Calculated properties

| formula | space group | method | formation energy [eV per atom] |
|---|---|---|---|
| Sr3PtHf2O9 | P2_1/c, monoclinic | r2SCAN | -3.02 |
| Ti4WC4 | I4/m, tetragonal | r2SCAN | -0.80 |
| Tc3C2 | P-6m2, hexagonal | r2SCAN | -0.04 |
| Y2(CO3)3 | Amm2, orthorhombic | r2SCAN | -2.40 |
| MgSi4C4O | R3m | HSEsol | -0.78 |
| In2TiO5 | Pnma, orthorhombic | HSE06 | -2.21 |
| ErCd2 | P6/mmm, hexagonal | r2SCAN | -0.36 |
| LaCu3 | P2_1/m, monoclinic | r2SCAN+rVV10 | -0.11 |
| CsBaCaH3S | P4/nmm, tetragonal | r2SCAN | -1.05 |
| Ag2Te3O8 | P-1, triclinic | r2SCAN | -0.83 |
| LiRe2Al | P4mm, tetragonal | PBEsol | -0.06 |
| MoPd | P-3m1 | r2SCAN | 0.07 |
| Bi2Sb2F15 | P1, triclinic | HSE06 | -2.40 |
| ErCuO2 | R-3m, rhombohedral | r2SCAN | -2.65 |
| Ta3V3MoSe14 | R3, rhombohedral | r2SCAN+D4 | -0.87 |
| Ta2NbN3 | P-62m, hexagonal | r2SCAN | -1.34 |
| HfZrCu2GeSi | I4mm, tetragonal | r2SCAN | -0.64 |
| YCdTiO4F | Pnma | r2SCAN | -3.10 |
| Ni3CdInS2 | R-3m, rhombohedral | r2SCANh | -0.49 |
| CuSi2P3 | Cc, monoclinic | HSE06 | -0.27 |
| NiAu2F12 | R-3, rhombohedral | r2SCAN+rVV10 | -1.30 |
| Sc3TlSb2Te2 | R-3m | r2SCAN | -1.10 |
| KCu2PSe4 | P213 | r2SCAN+rVV10 | -0.36 |
| CsPaO3 | Fd-3m | r2SCAN | -3.30 |
| sulvanite-type Cu3TaS4 | P-43m, cubic | HSEsol | -0.75 |
| GdY2In3O9 | P6_3cm, hexagonal | r2SCAN | -2.83 |
| AgPd3O6 | Cmmm, orthorhombic | r2SCAN | -0.49 |
| CuGeTeO6 | C2, monoclinic | r2SCAN | -1.18 |
| ordered BeSe0.75S0.25 | P3m1, trigonal | HSE06 | -0.98 |
| Zn4P2BrCl | I-42m, tetragonal | r2SCAN | -0.61 |
| LiTa5Os4 | C2/m | r2SCAN | -0.27 |
| K2InGaS4 | C2/c, monoclinic | r2SCAN | -1.21 |